DFT results

[HSE06-D3(BJ) on r²SCAN+rVV10 geometries] isolated N2 molecule on unsupported graphene with a V_6 pore (one hexagon removed) lined by 6 O atoms in place of C (remark: r2SCAN+rVV10 missed its lab check on the few such cases measured; partly strain, at r2SCAN+rVV10's lattice constant): energy of the penetration transition state with respect to the free gas = 0.144 eV, translocation barrier measured from the physisorption minimum = 0.278 eV
[HSE06-D3(BJ) on r²SCAN+rVV10 geometries] single CO molecule on a free-standing nanoporous h-BN monolayer (one N and its three nearest neighbours removed, 6 pore-edge atoms substituted by O) (remark: r2SCAN+rVV10 missed its lab check on the few such cases measured; partly strain, at r2SCAN+rVV10's lattice constant): energy of the penetration transition state with respect to the free gas = 0.70 eV, translocation barrier measured from the physisorption minimum = 0.86 eV